First-principles data

At the PBE level, the (10-10) surface of AuCuSb2 [P-3m1] (3.7 Å film) shows an electron work function of 3.99 eV.
At the PBEsol level, a film, in (10-10) orientation, of zinc (Zn) (roughly 11 Å in thickness, outermost Zn sites occupied by In) shows an electron work function of 3.71 eV.
At the AM05 level, the (100) surface of WMoSi4 [C2/m] (11.7 Å film) shows an electron work function of 4.36 eV.
At the PBEsol level, the (010) surface of Ni3Sn3Bi [Cm] (4.1 Å film) shows an electron work function of 4.36 eV.
According to PBE+D3(BJ), the Pb(Sb) defect in a sheet of InSbTe3 (14.3% Pb doping) (remark: doubtful) has an electron work function of 4.93 eV.
At the PBEsol level, the (110) surface of Zr4TaC5 [I4/mmm] (9.2 Å film) shows an electron work function of 3.77 eV.
At the PBE level, the (001) face of NbTi2CN2 [Immm, orthorhombic] (film thickness 4.6 Å) shows an electron work function of 3.05 eV.
At the PBEsol level, the (010) face of NiPtGe2 [P21/c, monoclinic] (film thickness 11.9 Å) shows an electron work function of 4.72 eV.
According to PBE, the (110) face of ordered Hf0.5Ti0.5Si2 [F222, orthorhombic] (film thickness 4.2 Å) (remark: doubtful) has an electron work function of 3.67 eV.
According to PBEsol, the (001) surface of NaYBi [I4/mmm] (8.3 Å film) has an electron work function of 3.14 eV.
At the r²SCAN level, the (11-20) face of CuNi [P-6m2, hexagonal] (film thickness 7.4 Å) shows an electron work function of 4.38 eV.
At the PBEsol level, the (001) face of Pd4Se [P-421c, tetragonal] (film thickness 8.5 Å) shows an electron work function of 4.85 eV.